First-principles data

PBEsol run on thortveitite-type Mn2O7V2 finished: net spin moment = 0.91 μB/atom
LDA run on Co-Ti compound CoTi (Pm-3m), lattice parameters set to CoGa values finished: net spin moment = 0.00 μB/atom